wurtzite aluminum nitride (P6$_3$mc, No. 186), vanadium atom occupying an Al lattice site, charge -1, spin 3/2, about C1 symmetry, nucleus: Al with 4 N at 1.84 to 1.91 Å, 3.14 Å from the atom with the most spin
functional: PBEsol on HSE06 geometries
remark: the isotropic part lacks core polarization
isotropic hyperfine parameter a for ²⁷Al: 6.34 MHz
²⁷Al anisotropic hyperfine constant b (A∥ = a + 2b): 0.40 MHz

corundum (aluminum oxide), Zr atom occupying an Al lattice site adjacent to a Mg atom occupying an Al lattice site (Zr$_{\mathrm{Al}}$–Mg$_{\mathrm{Al}}$), charge +1, spin 1/2, about C1 symmetry, nucleus: Al with 6 O at 1.81 to 2.01 Å, 1.84 Å from the atom with the most spin
functional: DD-PBE0 on HSE06 geometries
remark: the isotropic part lacks core polarization
isotropic hyperfine parameter a for ²⁷Al: -30.4 MHz
²⁷Al anisotropic hyperfine constant b (A∥ = a + 2b): 1.03 MHz